{"compound": "L12 Pt₃Mn", "system": "Ga substituting for Pt (Ga_Pt), 1 in 24", "method": "PBEsol+DMFT", "largest lasting moment of a d shell in the paramagnet [μB]": 3.953, "largest instantaneous moment of a d shell [μB]": 4.061}
{"compound": "SnInAuZr", "space_group": "Pmmm, orthorhombic", "system": "neutral vacancy on the Au sublattice (V_Au), 32-atom cell", "method": "r2SCAN+SOC", "density of states within about 0.4 eV of the Fermi level [states/eV per atom]": 0.396}
{"compound": "AgSrBa₂ (010) surface", "space_group": "Pnma, orthorhombic", "system": "16.6 Å film", "method": "r2SCAN+rVV10", "surface energy [J/m2]": 0.45}
{"compound": "Sn₃Ge₃STe₅", "space_group": "P1, triclinic", "system": "neutral native S interstitial (Sᵢ), 24-atom cell, from the pure elements", "method": "DFT-HSE06", "remark": "doubtful: it includes the strain energy of another functional's geometry", "formation energy [eV]": 1.20}
{"compound": "Ba4SrSn3O12", "space_group": "Im-3m", "method": "DFT-HSE06", "remark": "doubtful: a missing or small moment may come from starting with too little spin, or none", "density of states within about 0.4 eV of the Fermi level [states/eV per atom]": 0.655}
{"compound": "Hf5TiSi6", "space_group": "C2", "method": "LAK", "remark": "doubtful: it includes the strain energy of another functional's geometry", "energy of mixing from TiSi and HfSi in the Cmcm structure [meV/atom]": 11.98}
{"compound": "CrV", "space_group": "Imma, orthorhombic", "method": "rMGGAC", "density of states within about 0.2 eV of the Fermi level [states/eV per atom]": 0.818, "mean Fermi velocity [10⁵ m/s]": 3.912}
{"compound": "Ni₂TiHf (11-20) surface", "space_group": "R-3m, rhombohedral", "system": "8.3 Å film", "method": "r2SCAN+rVV10", "computed band gap [eV]": 0.00}
{"compound": "Co₂V₁₃Ti", "space_group": "Imma, orthorhombic", "system": "middle pair", "method": "PET-MAD-S 1.6 (machine-learned potential)", "remark": "doubtful: the cells may differ in a second way, such as a distortion that only some of them made, so their differences needn't come from the stated change", "interaction energy of the pair (negative for attraction) [eV]": -0.006}
{"compound": "Ni₇Nb₆ (10-11) surface", "space_group": "R-3m, rhombohedral", "system": "12.4 Å film", "method": "DFT-r2SCAN", "density of states within about 0.2 eV of the Fermi level [states/eV per atom]": 1.063}
{"compound": "GaCr₃C (110) surface", "space_group": "Cmcm, orthorhombic", "system": "5.4 Å film", "method": "DFT-r2SCAN", "remark": "doubtful", "work function [eV]": 4.05}
{"compound": "Pb₈S₃Se₄Te", "space_group": "P4/mmm, tetragonal", "system": "Br substituting for Se (Br_Se) (site 2 of 2), 1 in 8", "method": "MS1", "remark": "doubtful", "net spin moment of the cell [μB]": 0.276, "largest spin moment on one atom [μB]": 0.036}
{"compound": "AlNiCoTa", "space_group": "F-43m, cubic", "method": "DFT-PBEsol", "formation energy [eV/atom]": -0.44}
{"compound": "SnCu₂Sr (11-20) surface", "space_group": "R-3m, rhombohedral", "system": "4.4 Å film", "method": "PET-MAD-S 1.6 (machine-learned potential)", "surface energy [J/m2]": 0.88}
{"compound": "galena (lead sulphide)", "space_group": "Fm-3m, cubic", "system": "Mg substituting for Pb (Mg_Pb), 1 in 16", "method": "r2SCAN+rVV10", "substitution energy [eV]": -1.41}
{"compound": "SnCd₃PbTe₅", "space_group": "Cm, monoclinic", "method": "DFT-r2SCAN", "mean distance from Sn to its 6 nearest neighbours [Å]": 3.141, "mean distance from Cd to its 6 nearest neighbours [Å]": 3.085}
{"compound": "Ga₂FeRu₄Mg", "space_group": "P4/mmm, tetragonal", "system": "neutral Mg on the Ga site (Mg_Ga) (14-fold site), 32-atom cell, from the pure elements", "method": "optPBE-vdW", "remark": "not the ground state; doubtful: it includes the strain energy of another functional's geometry", "formation energy [eV]": 1.19}
{"compound": "AlAu₈", "space_group": "C2/m, monoclinic", "method": "MACE-MPA-0 (machine-learned potential)", "formation energy [eV/atom]": -0.10}
{"compound": "Ga₃AlS₆", "space_group": "Cm, monoclinic", "method": "r2SCAN+D3(BJ)", "remark": "doubtful: it includes the strain energy of another functional's geometry", "formation energy [eV/atom]": -0.96}
{"compound": "Ge₂Si₂C", "space_group": "Imm2, orthorhombic", "method": "SevenNet-l3i5 (machine-learned potential)", "remark": "doubtful: it relaxed to a cell whose proportions differ from the given one's by over 8%", "elastic Debye temperature [K]": 394.5}
{"compound": "Cu₂Ag₃", "space_group": "R-3m, rhombohedral", "system": "Fe substituting for Cu (Fe_Cu) (next to 3 Ag and 9 Cu), 1 in 16", "method": "r2SCAN+rVV10", "density of states within about 0.4 eV of the Fermi level [states/eV per atom]": 0.309, "spin polarisation near the Fermi level [%]": -10.44, "net spin moment of the cell [μB]": 2.889, "largest spin moment on one atom [μB]": 3.092}
{"compound": "CoIrHfSc (110) surface", "space_group": "F-43m, cubic", "system": "6.7 Å film", "method": "DFT-r2SCAN", "work function [eV]": 4.15}
{"compound": "hexagonal yttrium disilicide", "system": "Sb substituting for Si (Sb_Si), 1 in 24", "method": "DFT-PBEsol", "substitution energy [eV]": 1.26}
{"compound": "Ni₂YSb₂ (100) surface", "space_group": "P4/nmm, tetragonal", "system": "8.7 Å film", "method": "DFT-PBEsol", "work function [eV]": 4.22}
{"compound": "BeCu2Br4", "space_group": "I-42m", "system": "(100) surface, 14.0 Å film", "method": "PET-MAD-S 1.6 (machine-learned potential)", "surface energy [J/m2]": 0.15}
{"compound": "Pb₄MgSe₅", "space_group": "C2/m, monoclinic", "method": "DFT-r2SCAN", "hole mass (harmonic mean over directions) [m_e]": 0.194}
{"compound": "NbTa₂P", "space_group": "Cmcm, orthorhombic", "method": "PET-OMAD-S (machine-learned potential)", "remark": "without LO-TO splitting", "highest zone-center phonon frequency [cm-1]": 392}
{"compound": "InMgLiO₃ (010) surface", "space_group": "Imm2, orthorhombic", "system": "4.3 Å film", "method": "SCAN", "ionization energy [eV]": 5.62}
{"compound": "Sn₃Si₅", "space_group": "P3m1, trigonal", "system": "neutral vacancy on the Sn sublattice (V_Sn) (next to 1 Si and 3 Sn), 32-atom cell, Sn-rich", "method": "DFT-PBEsol", "formation energy [eV]": -0.01}
{"compound": "In₂B₅N₇", "space_group": "Cm, monoclinic", "system": "Si substituting for B (Si_B) (site 4 of 5), 1 in 15", "method": "r2SCAN+rVV10", "remark": "doubtful", "net spin moment of the cell [μB]": 0.926}
{"compound": "GaAlBa₃GeSi", "space_group": "Cc, monoclinic", "method": "BEEF-vdW", "computed band gap [eV]": 0.00}
{"compound": "TiCo2Al3", "space_group": "P4/mmm", "system": "neutral Ti-on-Al antisite (8-fold site), 24-atom cell", "method": "DFT-HSE06", "density of states within about 0.4 eV of the Fermi level [states/eV per atom]": 0.368}